Computed values

r²SCAN+U gives LiW6CCl18 in P1 an elastic stiffness C44 of 6.9 GPa, an elastic stiffness C55 of 7.0 GPa, an elastic stiffness C66 of 8.1 GPa, an elastic stiffness C14 of -0.1 GPa, an elastic stiffness C15 of -0.3 GPa and an elastic stiffness C16 of -0.3 GPa.

r²SCAN gives LaYPd in P2_1/c an elastic stiffness C44 of 15.9 GPa, an elastic stiffness C55 of 18.4 GPa, an elastic stiffness C66 of 14.8 GPa, an elastic stiffness C15 of -0.1 GPa, an elastic stiffness C25 of 3.3 GPa and an elastic stiffness C35 of -2.6 GPa.

r²SCAN+rVV10 predicts that CrSn3Se6 in R3 has an elastic stiffness C15 of 5.6 GPa.

r²SCAN gives GeF3 in Fm-3m an elastic stiffness C11 of 145 GPa, an elastic stiffness C12 of 31.9 GPa and an elastic stiffness C44 of 7.5 GPa.

r²SCAN+U predicts that Ba2NiTe4O10Cl2 in P-1 has an elastic stiffness C45 of 7.6 GPa, an elastic stiffness C46 of -9.0 GPa and an elastic stiffness C56 of -8.8 GPa.

r²SCAN predicts that Ti4GaC2P in P-6m2 has an elastic stiffness C11 of 308 GPa, an elastic stiffness C12 of 83.2 GPa, an elastic stiffness C13 of 99.9 GPa, an elastic stiffness C33 of 303 GPa and an elastic stiffness C44 of 132 GPa.

r²SCAN predicts that Mg2(SO3)(SO4) in P-1 has an elastic stiffness C44 of 49.1 GPa, an elastic stiffness C55 of 41.3 GPa, an elastic stiffness C66 of 32.2 GPa, an elastic stiffness C14 of -10.1 GPa, an elastic stiffness C15 of 7.9 GPa and an elastic stiffness C16 of -21.3 GPa.

r²SCAN+U gives MgV6O15 in Cm an elastic stiffness C46 of -4.9 GPa.

r²SCAN predicts that CaPtTeO6 in P312 has an elastic stiffness C11 of 259 GPa, an elastic stiffness C12 of 125 GPa, an elastic stiffness C13 of 67.2 GPa, an elastic stiffness C33 of 115 GPa, an elastic stiffness C44 of 49.9 GPa and an elastic stiffness C15 of -8.1 GPa.

r²SCAN gives Na4SnO3 in Cc an elastic stiffness C46 of -0.3 GPa.

r²SCAN gives Zr6CN in P-31c an elastic stiffness C11 of 206 GPa, an elastic stiffness C12 of 104 GPa, an elastic stiffness C13 of 83.2 GPa, an elastic stiffness C33 of 240 GPa, an elastic stiffness C44 of 62.5 GPa and an elastic stiffness C15 of -12.9 GPa.

r²SCAN predicts that RhRuO4 in P2_1/c has an elastic stiffness C44 of 151 GPa, an elastic stiffness C55 of 125 GPa, an elastic stiffness C66 of 187 GPa, an elastic stiffness C15 of 56.8 GPa, an elastic stiffness C25 of -30.3 GPa and an elastic stiffness C35 of 62.4 GPa.

r²SCAN predicts that Ba2PtGa in P2_1/m has an elastic stiffness C46 of -0.6 GPa.

r²SCAN gives Fe2Pd5 in C2/c an elastic stiffness C11 of 242 GPa, an elastic stiffness C12 of 137 GPa, an elastic stiffness C13 of 129 GPa, an elastic stiffness C22 of 261 GPa, an elastic stiffness C23 of 145 GPa and an elastic stiffness C33 of 247 GPa.

r²SCAN predicts that BaAgCrSe3 in P2_1/m has an elastic stiffness C11 of 67.2 GPa, an elastic stiffness C12 of 30.6 GPa, an elastic stiffness C13 of 40.8 GPa, an elastic stiffness C22 of 100 GPa, an elastic stiffness C23 of 35.1 GPa and an elastic stiffness C33 of 85.5 GPa.

r²SCAN predicts that PtSe2 in Cmcm has an elastic stiffness C44 of 16.3 GPa, an elastic stiffness C55 of 33.0 GPa and an elastic stiffness C66 of 70.0 GPa.

r²SCAN+rVV10 predicts that Sr8As5S in I-4 has an elastic stiffness C11 of 89.0 GPa, an elastic stiffness C12 of 19.3 GPa, an elastic stiffness C13 of 18.7 GPa, an elastic stiffness C33 of 83.7 GPa, an elastic stiffness C44 of 18.1 GPa and an elastic stiffness C66 of 20.7 GPa.

r²SCAN gives Pd3ZnSb8 in R-3 an elastic stiffness C11 of 121 GPa, an elastic stiffness C12 of 63.5 GPa, an elastic stiffness C13 of 63.9 GPa, an elastic stiffness C33 of 119 GPa, an elastic stiffness C44 of 38.9 GPa and an elastic stiffness C14 of 11.2 GPa.

r²SCAN+rVV10 gives Ag4SiTe5 in I4 an elastic stiffness C11 of 90.2 GPa, an elastic stiffness C12 of 37.1 GPa, an elastic stiffness C13 of 37.2 GPa, an elastic stiffness C33 of 89.8 GPa, an elastic stiffness C44 of 17.2 GPa and an elastic stiffness C66 of 29.2 GPa.

r²SCAN gives Zr2V3Ni in R-3m an elastic stiffness C11 of 178 GPa, an elastic stiffness C12 of 95.1 GPa, an elastic stiffness C13 of 106 GPa, an elastic stiffness C33 of 258 GPa, an elastic stiffness C44 of 50.7 GPa and an elastic stiffness C14 of -2.1 GPa.

r²SCAN gives SrMg3Au in P21/m an elastic stiffness C11 of 60.9 GPa, an elastic stiffness C12 of 19.2 GPa, an elastic stiffness C13 of 29.3 GPa, an elastic stiffness C22 of 55.2 GPa, an elastic stiffness C23 of 28.9 GPa and an elastic stiffness C33 of 71.1 GPa.

r²SCAN+rVV10 gives Sr2(CN2)I2 in C2/m an elastic stiffness C11 of 75.1 GPa, an elastic stiffness C12 of 19.9 GPa, an elastic stiffness C13 of 28.0 GPa, an elastic stiffness C22 of 49.1 GPa, an elastic stiffness C23 of 13.1 GPa and an elastic stiffness C33 of 12.6 GPa.

r²SCAN gives Ta2SeS2 in P2_1/m an elastic stiffness C11 of 141 GPa, an elastic stiffness C12 of 45.0 GPa, an elastic stiffness C13 of 61.8 GPa, an elastic stiffness C22 of 163 GPa, an elastic stiffness C23 of 64.0 GPa and an elastic stiffness C33 of 159 GPa.

r²SCAN+rVV10 predicts that Ca3BiAs in Pmmn has an elastic stiffness C44 of 24.3 GPa, an elastic stiffness C55 of 35.4 GPa and an elastic stiffness C66 of 26.7 GPa.

r²SCAN gives Cs2CdV2O6Cl2 in Cm an elastic stiffness C44 of 16.0 GPa, an elastic stiffness C55 of 12.8 GPa, an elastic stiffness C66 of 18.5 GPa, an elastic stiffness C15 of 3.7 GPa, an elastic stiffness C25 of -2.5 GPa and an elastic stiffness C35 of 0.6 GPa.

r²SCAN+U predicts that BiVO(PO4) in P-1 has an elastic stiffness C24 of 0.4 GPa, an elastic stiffness C25 of 6.1 GPa, an elastic stiffness C26 of -6.6 GPa, an elastic stiffness C34 of 2.9 GPa, an elastic stiffness C35 of -21.8 GPa and an elastic stiffness C36 of 11.6 GPa.

r²SCAN+rVV10 predicts that Ba(AsF6)2 in P1 has an elastic stiffness C45 of 2.8 GPa, an elastic stiffness C46 of 1.0 GPa and an elastic stiffness C56 of 0.6 GPa.

r²SCAN+rVV10 gives C6H8AuCl5N4 in C2/c an elastic stiffness C44 of 7.9 GPa, an elastic stiffness C55 of 7.4 GPa, an elastic stiffness C66 of 4.0 GPa, an elastic stiffness C15 of 0.4 GPa, an elastic stiffness C25 of 7.4 GPa and an elastic stiffness C35 of 11.0 GPa.

r²SCAN gives BaNi3Au2 in P6/mmm an elastic stiffness C11 of 148 GPa, an elastic stiffness C12 of 71.8 GPa, an elastic stiffness C13 of 71.7 GPa, an elastic stiffness C33 of 187 GPa and an elastic stiffness C44 of 49.5 GPa.

r²SCAN gives CuPdScO4 in Imma an elastic stiffness C44 of 48.2 GPa, an elastic stiffness C55 of 56.6 GPa and an elastic stiffness C66 of 46.3 GPa.

r²SCAN+rVV10 predicts that vivianite-type Mg3(PO4)2·8H2O has an elastic stiffness C11 of 114 GPa, an elastic stiffness C12 of 17.0 GPa, an elastic stiffness C13 of 55.3 GPa, an elastic stiffness C22 of 65.7 GPa, an elastic stiffness C23 of 23.7 GPa and an elastic stiffness C33 of 139 GPa.

r²SCAN predicts that Nb2O3 in C2/c has an elastic stiffness C11 of 347 GPa, an elastic stiffness C12 of 144 GPa, an elastic stiffness C13 of 178 GPa, an elastic stiffness C22 of 451 GPa, an elastic stiffness C23 of 188 GPa and an elastic stiffness C33 of 301 GPa.